Computed values

At the r2SCAN meta-GGA level, sodium neptunium vanadium selenide (Na3Np2VSe6) (C2/m, monoclinic) shows a band centre from the Fermi level (filled shells, Se 4p) of -2.83 eV.
At the r2SCAN+rVV10 level, SnHgAg2Te2S2 (Fmm2, orthorhombic) shows a band centre from the Fermi level (filled shells, S 3p) of -3.60 eV.
According to r2SCAN meta-GGA, ScZrAsP (P4/mmm) has a band centre from the Fermi level (filled shells, As 4p) of -3.54 eV, an electrons per atom (filled shells, P 3p) of 3.9 and a band centre from the Fermi level (filled shells, P 3p) of -3.82 eV.
At the r2SCAN+rVV10 level, Sn5TeSe5 (C2/m, monoclinic) shows a band centre from the Fermi level (filled shells, Te 5p) of -3.46 eV, an electrons per atom (filled shells, Se 4p) of 4.5 and a band centre from the Fermi level (filled shells, Se 4p) of -2.91 eV.
At the r2SCAN+rVV10 level, La4CSe3 (P2/c, monoclinic) shows a band centre from the Fermi level (filled shells, Se 4p) of -4.08 eV.
According to r2SCAN+U, cesium mercury neptunium chloride (CsHg2Np3Cl12) (C2/m, monoclinic) has a band centre from the Fermi level (filled shells, Np 5f) of -1.42 eV, an electrons per atom (filled shells, Cl 3p) of 5.4 and a band centre from the Fermi level (filled shells, Cl 3p) of -3.25 eV.
At the r2SCAN+rVV10 level, In4Sb3Se (I-42m) shows a band centre from the Fermi level (filled shells, Sb 5p) of -3.58 eV, an electrons per atom (filled shells, Se 4p) of 4.4 and a band centre from the Fermi level (filled shells, Se 4p) of -4.61 eV.
At the r2SCAN+rVV10 level, MoNb2Se2S4 (Cm, monoclinic) shows a band centre from the Fermi level (filled shells, S 3p) of -3.16 eV.
According to r2SCAN+rVV10, La6AsP2Te3 (C2/m) has a band centre from the Fermi level (filled shells, Te 5p) of -3.52 eV.
According to r2SCAN meta-GGA, manganese plutonium selenide (Mn2PuSe4) (Cmcm, orthorhombic) has a band centre from the Fermi level (filled shells, Se 4p) of -3.05 eV.
At the r2SCAN+rVV10 level, La10Ge3Se7 (C2/m) shows a band centre from the Fermi level (filled shells, Ge 4p) of -1.53 eV, an electrons per atom (filled shells, Se 4p) of 4.5 and a band centre from the Fermi level (filled shells, Se 4p) of -4.17 eV.
At the r2SCAN+rVV10 level, Ta2TeSe8 (I422, tetragonal) shows a band centre from the Fermi level (filled shells, Se 4p) of -3.64 eV.
According to r2SCAN meta-GGA, Y8CSe3S3 (R-3m, rhombohedral) has a band centre from the Fermi level (filled shells, S 3p) of -5.48 eV.
At the r2SCAN meta-GGA level, rocksalt InAs (Fm-3m, cubic) shows a band centre from the Fermi level (filled shells, As 4p) of -2.61 eV.
According to r2SCAN meta-GGA, Y2Ni3RhP4 (P-4m2) has a band centre from the Fermi level (filled shells, P 3p) of -4.99 eV.
According to r2SCAN+rVV10, strontium tin antimonide (Sr2SnSb4) (P-4m2, tetragonal) has a band centre from the Fermi level (filled shells, Sb 5p) of -2.30 eV.
According to r2SCAN+rVV10, intermetallic InSn2Bi (Pmmn, orthorhombic) has a band centre from the Fermi level (filled shells, Sn 5p) of -3.15 eV, an electrons per atom (filled shells, Bi 6s) of 1.8, a band centre from the Fermi level (filled shells, Bi 6s) of -10.85 eV, an electrons per atom (filled shells, Bi 6p) of 3.1 and a band centre from the Fermi level (filled shells, Bi 6p) of -2.84 eV.
According to r2SCAN+rVV10, cesium calcium cerium sulfide (Cs3CaCe2S6) (C2/m, monoclinic) has a band centre from the Fermi level (filled shells, S 3p) of -2.28 eV.
According to r2SCAN meta-GGA, Hf4C2AsTe (P-6m2, hexagonal) has a band centre from the Fermi level (filled shells, As 4p) of -3.00 eV, an electrons per atom (filled shells, Te 5s) of 1.6, a band centre from the Fermi level (filled shells, Te 5s) of -12.62 eV, an electrons per atom (filled shells, Te 5p) of 4.3 and a band centre from the Fermi level (filled shells, Te 5p) of -4.29 eV.
According to r2SCAN+rVV10, calcium scandium hafnium antimonide (Ca2ScHfSb4) (P2/m, monoclinic) has a band centre from the Fermi level (filled shells, Sb 5p) of -1.83 eV.
According to r2SCAN+rVV10, LaAsSe (I4/mmm, tetragonal) has a band centre from the Fermi level (filled shells, As 4p) of -2.20 eV, an electrons per atom (filled shells, Se 4p) of 4.6 and a band centre from the Fermi level (filled shells, Se 4p) of -2.06 eV.
At the r2SCAN meta-GGA level, magnesium gallium antimonide (MgGaSb) (Pnma, orthorhombic) shows a band centre from the Fermi level (filled shells, Sb 5p) of -3.29 eV.
At the r2SCAN meta-GGA level, lithium silver neptunium sulfide (Li3Ag2NpS6) (C2/m, monoclinic) shows a band centre from the Fermi level (filled shells, S 3p) of -2.76 eV.
At the r2SCAN+rVV10 level, bismuth aluminum selenide (BiAlSe2) (R-3m, rhombohedral) shows a band centre from the Fermi level (filled shells, Se 4p) of -3.16 eV.